Computed values

tetragonal CsKLi2S2 (cesium potassium lithium sulfide) (#99) was studied in MACE-MPA-0 (machine-learned potential), where its lowest optical phonon at the zone centre (negative if imaginary) equals 81.22 cm⁻¹.
orthorhombic Rh-Pt-Zn compound RhPt2Zn (#65) (under biaxial strain of -3% in the (001) plane) was studied in LDA, where its lowest optical phonon at the zone centre (negative if imaginary) equals 71.72 cm⁻¹.
orthorhombic AsN2F5 (#71) was studied in HSE06+D3(BJ), where its lowest optical phonon at the zone centre (negative if imaginary) equals -109.6 cm⁻¹.
Within PBEsol, niobium gallium carbide MAX phase (under biaxial strain of +2.4% in the (10-10) plane) is found to have a lowest optical phonon at the zone centre (negative if imaginary) of 75.79 cm⁻¹.
Within PBEsol, rhombohedral Mg4ZnSSe4 (#160) is found to have a lowest optical phonon at the zone centre (negative if imaginary) of 31.78 cm⁻¹, a mean electronic relative permittivity of 5.124 and a long-wavelength refractive index (mean over directions) of 2.264.
orthorhombic Sc3InYN5 (scandium indium yttrium nitride) (#44) was studied in PBE0, where its lowest optical phonon at the zone centre (negative if imaginary) equals 104.9 cm⁻¹.
Within PBEsol, tetragonal Mg-Al-Sn compound Mg4AlSn (#123) is found to have a lowest optical phonon at the zone centre (negative if imaginary) of 96.10 cm⁻¹, a resistivity from phonons at 300 K (in the basal plane) of 14.16 μΩ cm, a resistivity from phonons at 300 K (along c) of 16.99 μΩ cm, an electron-phonon coupling constant λ of 0.288 and an electrons' mean free path at 300 K of 13.73 nm.
Within PBEsol, Cd2HgS2Te (Imm2) (+1.5% biaxial strain in the (010) plane) is found to have a lowest optical phonon at the zone centre (negative if imaginary) of 29.46 cm⁻¹.